Computed values

Q: What does r2SCAN with HSE06 band edges give for Cl on O's site in SmOF [R-3m] (in the growth that favours it most)?
A: The formation energy with Fermi level at valence band top (charge +1) is -2.48 eV and the formation energy with Fermi level at valence band top (charge -1) is 8.23 eV.

Q: What does r2SCAN with HSE06 band edges give for the sulfur vacancy (V(S)) in Ca3SeS2 [No. 164] (in the growth that favours it most) (remark: further charges may be stable)?
A: The formation energy with Fermi level at valence band top (charge +2) is -3.36 eV, the formation energy with Fermi level at valence band top (charge +1) is -2.01 eV and the formation energy with Fermi level at valence band top (charge 0) is 0.44 eV.

Q: What does r2SCAN+rVV10 with HSE06 band edges give for tin-site vanadium in MgHgSn2P4 [No. 82] (site 2d at 0 0.5 0.75)?
A: The unpaired electrons (charge +1) is 0.00, the unpaired electrons (charge 0) is 1 and the unpaired electrons (charge -1) is 2.

Task: estimate the r2SCAN+rVV10 result for the (100) facet of cesium tetrabromozincate (Cs2ZnBr4) [No. 62] (outermost layer Cs, subsurface 2 Br, Br, Zn and Cs).
Answer: filled surface states above valence top 0.61 eV and tensile surface stress averaged over directions 0.1 N/m

Task: estimate the r2SCAN with HSE06 band edges result for interstitial hydrogen (H(i)) in Cu2TiSe3 [No. 12].
Answer: transition level above valence band (+1/0) 0.68 eV, transition level below conduction band (+1/0) 0.16 eV, transition level above valence band (0/-1) 0.75 eV and transition level below conduction band (0/-1) 0.09 eV

Task: estimate the HSE06 result for the (011) surface of MnSeO3 [P21/c] (ending in O over Mn and SeO2, from the bulk band edges).
Answer: ionization energy 6.32 eV

Q: What does r2SCAN give for C on Al's site next to N on O's site in α-Al2O3 [R-3c] (remark: C_Al–N_O(-6) can rearrange into a lower defect; C_Al–N_O(-6) has rearranged away from the named sites; some electrons of C_Al–N_O(-6) may be the host's own; C_Al–N_O(-6) may not be converged; the host may rearrange around C_Al–N_O(-6))?
A: The metastable transition level above valence band (-5/-6) is 6.91 eV.

Task: estimate the HSE06 result for an antimony-on-sulfur antisite (Sb(S)) in antimony thiophosphate (SbPS4) [No. 2] (site 2i at 0.2 0.87 0.75).
Answer: transition level above valence band (+1/0) 1.22 eV, transition level below conduction band (+1/0) 1.53 eV, transition level above valence band (0/-1) 1.22 eV and transition level below conduction band (0/-1) 1.53 eV

Task: estimate the r2SCAN result for the (20-1) surface of La2O(CN2)2 [C2/c] (ending in La over N).
Answer: tensile surface stress averaged over directions 0.5 N/m

Q: What does r2SCAN+U+rVV10 give for the (10-13) surface of TiBr2 [P-3m1] (ending in Br over Br, Ti and Br)?
A: The filled surface states above valence top is 0.16 eV and the tensile surface stress averaged over directions is 0.2 N/m.

Q: What does HSE06 give for hafnium-site magnesium complexed with hafnium-site tungsten (Mg(Hf)–W(Hf)) in monoclinic hafnia (remark: the host may rearrange around Mg_Hf–W_Hf(+2))?
A: The metastable transition level above valence band (+2/+1) is 1.12 eV and the metastable transition level below conduction band (+2/+1) is 4.57 eV.

Q: What does r2SCAN with HSE06 band edges give for the silicon vacancy (V(Si)) in MnAlSi [No. 107] (in the growth that favours it most) (remark: further charges may be stable)?
A: The formation energy with Fermi level at valence band top (charge -3) is 5.40 eV and the formation energy with Fermi level at valence band top (charge -4) is 6.69 eV.

Task: estimate the r2SCAN with HSE06 band edges result for interstitial O in Sr4Bi2O9 [P21/c] (remark: further charges may be stable).
Answer: transition level above valence band (+1/0) 1.10 eV, transition level below conduction band (+1/0) 1.26 eV, transition level above valence band (0/-2) 2.34 eV and transition level below conduction band (0/-2) 0.02 eV

Q: What does r2SCAN+rVV10 give for Ag2CdSnTe2Se2 (010) [No. 42] (outermost layer half a plane of Ag2Te2, subsurface CdSnSe2)?
A: The outer atoms move out from slab middle (Te) is 0.23 Å and the outer atoms move out from slab middle (Ag) is -0.88 Å.

Q: What does r2SCAN with HSE06 band edges give for oxygen-site nitrogen (N(O)) in Ca2MgO3 [No. 164] (site 2d at 1/3 2/3 0.85, in the growth that favours it most)?
A: The formation energy with Fermi level in mid gap is 1.09 eV.

Task: estimate the r2SCAN result for the (010) facet of tungsten(VI) oxide (WO3) [No. 14] (outermost layer W, subsurface O).
Answer: filled surface states above valence top 0.10 eV and tensile surface stress averaged over directions 0.8 N/m

Q: What does HSE06 give for carbon-site boron (B(C)) in 4H-silicon carbide [No. 186]?
A: The net spin moment (charge +1) is 2 μB, the net spin moment (charge 0) is 1 μB and the net spin moment (charge -1) is 0 μB.

Q: What does r2SCAN give for the (10-10) surface of Ti5Si3B [P63/mcm] (ending in Si over Ti)?
A: The surface energy is 2.08 J/m².

Q: What does r2SCAN+rVV10 give for BaMnC [No. 129]?
A: The formation energy is -0.05 eV per atom.

Task: estimate the r2SCAN with HSE06 band edges result for lanthanum-site magnesium (Mg(La)) in LaCuSe2 [No. 14] (in the growth that favours it most) (remark: further charges may be stable).
Answer: formation energy with Fermi level in mid gap 0.71 eV

Task: estimate the HSE06 result for hexagonal perovskite Ba3MgSb2O9 (10-10) (outermost layer Ba2O2 (out of Ba2Sb2O2), subsurface 2 O, 2 Sb (out of Ba2Sb2O2) and 4 O, from the bulk band edges).
Answer: ionization energy 5.55 eV

Q: What does r2SCAN+rVV10 give for the random-alloy phase of GaSe0.25S0.75 [No. 194]?
A: The formation energy is -0.75 eV per atom.

Task: estimate the HSE06 result for As on N's site next to interstitial N in wurtzite GaN [P63mc] (remark: As_N–N_i(+3) has rearranged away from the named sites).
Answer: metastable transition level above valence band (+3/+2) 1.55 eV and metastable transition level below conduction band (+3/+2) 1.65 eV

Q: What does r2SCAN+rVV10 give for K3NbS4 (001) [No. 62] (outermost layer S, subsurface 2 K)?
A: The calculated gap at face is 2.68 eV.